First-principles data

According to r2SCAN+D3(BJ), tetragonal CaNO₂Ta [I4/mcm, tetragonal] has a ⟨ε_∞⟩ of 6.998 and a zero-frequency electronic refractive index (directional average) of 2.645.

At the r2SCAN level, Rb2TlInO4 [P2/m] (-2% biaxial strain in the (010) plane) shows a longest In bond length in the first coordination shell of 2.265 Å and a lattice strain Δd/d_0 of the (010) planes of 1.767 %.

At the r2SCAN level, monoclinic AsGaIn₃P₃ [Cm, monoclinic] (biaxial ε_∥ = +1.2%, (001) plane) shows an E(ε) − E(0) of 2.612 meV atom⁻¹ and a direction-averaged in-plane stress σ_ip (positive for tension) of 1.383 GPa.

At the HSE06 level, rhombohedral strontium hexafluorogermanate [R3̄m, rhombohedral] shows a formation energy of -3.19 eV per atom.

According to HISS, tetragonal gallium arsenate [I4̄, tetragonal] has a calculated min. direct gap of 6.811 eV.

At the HSE12+SOC level, tetragonal PbSnTe₄Zn₂ [I4̄, tetragonal] shows a calculated energy gap of 0.93 eV.

At the HSE06 level, cubic HfMgPtZn [F4̄3m, cubic] shows a volume per atom of 17.0 Å^3/atom.

According to r2SCAN, tetragonal LuN₄Sc₃ [P4/mmm, tetragonal] has a Voigt–Reuss–Hill shear modulus of 162.6 GPa, an isotropic Young's modulus in the Voigt–Reuss–Hill (VRH) scheme of 385.1 GPa, a C11 of 420.8 GPa, a C12 of 84.30 GPa and a C13 of 100.4 GPa.

According to PBEsol, triclinic Ge₂PbSi₈Sn [P1, triclinic] has a volume per atom of 22.8 Å^3/atom.

At the PET-OMat-S (machine-learned potential) level, tetragonal Cu₂Nb [I4/mmm, tetragonal] shows a C44 of 92.89 GPa, a Hill-averaged Poisson ratio of 0.333, an isotropic aggregate V_P of 5.095 km s⁻¹, an aggregate shear-wave velocity V_S of 2.549 km s⁻¹ and a Debye temperature from elastic wave velocities of 353.0 K.

At the SOGGA level, orthorhombic MoW₂ [Fmmm, orthorhombic] shows a density of states within about 0.2 eV of the Fermi energy of 0.501 states/eV per atom and a mean carrier speed at the Fermi energy of 7.634 10⁵ m/s.

According to PET-OMat-S+D3(BJ) (machine-learned potential), triclinic Br₂ClI₃Li₆ [P1, triclinic] has a formation energy of -1.66 eV per atom.

At the DD-r2SCANH level, rhombohedral AlAs₃Ga₃P [R3m, rhombohedral] (biaxial ε_∥ = -1.2%, (112̄0) plane) shows a calculated min. direct gap of 1.942 eV.

At the r2SCAN+rVV10 level, tetragonal NiPdSn₄ [P4/mmm, tetragonal] (under 4 GPa) shows a volume per atom of 20.3 Å^3/atom.

At the HSE06 level, trigonal CsI₃Tl₂ [P3̄m1, trigonal] (lattice fixed to that of CsK₂I₃) shows a lowest zone-centre optic mode frequency (negative when imaginary) of 23.46 cm^-1.

According to r2SCAN+rVV10, tetragonal Co₂GeS₄ [I4̄2m, tetragonal] has a maximum spin magnetic moment on a single atom of 2.210 Bohr magnetons.

According to MS2, ScRh2PtB [P4/mmm] (remark: doubtful: it includes the strain energy of another functional's geometry) has a formation energy of -0.74 eV per atom.

According to MS0, tetragonal CdTi₂ [I4/mmm, tetragonal] (lattice fixed to that of Ti₂Zn) has a density of states within about 0.2 eV of the Fermi energy of 0.774 states/eV per atom and a mean carrier speed at the Fermi energy of 3.115 10⁵ m/s.

At the GAM level, monoclinic Au₃Co₂NiO₆ [C2/m, monoclinic] (remark: not the ground state; doubtful: the run may have ended in a false, metastable or unconverged electronic or spin state) shows a density of states within about 0.4 eV of the Fermi energy of 0.487 states/eV per atom and a maximum spin magnetic moment on a single atom of 0.000 Bohr magnetons.

According to r2SCAN, VCrNi8 [P4/m] (+1.2% biaxial strain in the (001) plane) (remark: without LO-TO splitting) has a top zone-centre optical mode of 278 cm^-1.

At the TASK level, tetragonal MnSnTe₄Tl₂ [I4̄2m, tetragonal] shows a magnetization M of 0.00 μB/atom.

According to GAM, cubic AgCu₄Y [F4̄3m, cubic] has a density of states within about 0.2 eV of the Fermi energy of 0.605 states/eV per atom.

At the r2SCAN level, orthorhombic HfSe₄Sr₂ [Pbam, orthorhombic] shows a volume per atom of 28.4 Å^3/atom.

At the GFN1-xTB (tight binding) level, monoclinic CdPb₃Se₄ [C2/m, monoclinic] shows a Voigt–Reuss–Hill shear modulus of 27.30 GPa, an isotropic Young's modulus in the Voigt–Reuss–Hill (VRH) scheme of 72.72 GPa, a Hill-averaged Poisson ratio of 0.332, an isotropic aggregate V_P of 3.569 km s⁻¹, an aggregate shear-wave velocity V_S of 1.790 km s⁻¹ and a Debye temperature from elastic wave velocities of 202.9 K.